Computed values

Au5 Bi2 Sb4 (C2/c, monoclinic), (100) face
functional: r2SCAN+D4
surface formation energy: 0.53 J/m2

Ba5Sn4O13 (P4/mmm)
functional: r2SCAN
formation energy from the elements: -2.51 eV atom⁻¹

N3 Sc2 Ti1 (I4/mmm, tetragonal), (001) face
functional: r2SCAN
WF: 2.02 eV

Be2NiAl2GeO8 (P21/c), (101) surface
functional: r2SCAN+U
surface formation energy: 1.92 J/m2

Si1 Ta3 (P42/n, tetragonal), dilute-limit Cu incorporation
functional: r2SCAN
heat of solution of copper on the silicon sublattice: 0.32 eV
E_sol(Cu_Si) at the solubility limit: 0.60 eV
ΔV per Cu-for-Si substitution: -0.4 Å³
Cu_Si–vacancy binding energy: 0.03 eV

MnPd2Zn (I4/mmm)
functional: r2SCAN
shear modulus of elasticity: 62 GPa
Young's modulus (Y): 164 GPa

Mg3In7Te8 (R-3m)
functional: r2SCAN+rVV10
net magnetic moment μ: 0.00 μB per atom

F48 In7 Sc7 Sr1 Ti1 (P1, triclinic)
functional: r2SCAN0
formation energy from the elements: -3.68 eV atom⁻¹

Ga2 Hf1 S2 Se2 (P-3m1, trigonal)
functional: HSE06
calculated E_gap: 1.23 eV

ordered In1.5Ga0.5O3 (Pnma, orthorhombic)
functional: r2SCAN
calculated E_gap: 1.81 eV

Ge10 Ir4 Lu5 (P4/mbm, tetragonal)
functional: r2SCAN
bulk modulus B_0: 133 GPa

Cl5 La5 O12 Sr1 W2 (P-1, triclinic), (100) face
functional: r2SCAN+rVV10
surface formation energy: 0.59 J/m2

orthorhombic LaInO3 (Pnma)
functional: HSE06
calculated direct band gap: 4.34 eV
calculated E_g^SOC: 4.34 eV
theoretical density: 7.16 g/cm3
energy above the convex hull of competing phases: -15 meV atom⁻¹

GeSi (P-3m1)
functional: the study of doping limits (r2SCAN, against HSE06's band edges)
p-type dopability limit above the valence band edge: -1.69 eV
n-type doping limit below the conduction band minimum: -0.63 eV

Cs2VSbSeS4 (Pnma)
functional: r2SCAN+rVV10
formation energy from the elements: -1.05 eV atom⁻¹

Lu2 Pt1 Si3 (P6/mmm, hexagonal)
functional: r2SCAN
shear modulus of elasticity: 72 GPa
Young's modulus (Y): 182 GPa